Computed values

Task: estimate the r2SCAN (Freysoldt) result for threefold-coordinated oxygen vacancy in polar HfO2 at Δμ(O) = −4.13 eV.
Answer: relaxation energy of the first electron 1.04 eV, optical depth of the first electron 3.27 eV, correlation energy U 0.528 eV and binding energy 0.000 eV